Computed values

When InSe (0001) (R3m) covered by PtSn (10-10) (P6_3/mmc) is calculated with r2SCAN+rVV10, the closest atomic contact across the interface is 3.04 Å and the interface dipole (ID) is 0.0912 eV.
We ran r2SCAN+rVV10 on Lu2O3 (110) (Ia-3) covered by VN (100) (Fm-3m) and found that its closest atomic contact across the interface is 2.06 Å and its interface dipole (ID) is 1.04 eV.
We ran r2SCAN+rVV10 on PrBr3 (10-10) (P6_3/m) covered by GaAs (111)A (F-43m), fit 2 and found that its closest atomic contact across the interface is 2.90 Å.
When LaPt2 (100) (Fd-3m) covered by CuTe (001) (Pmmn) is calculated with r2SCAN+rVV10, the closest atomic contact across the interface is 2.57 Å and the contact potential difference is 2.46 eV.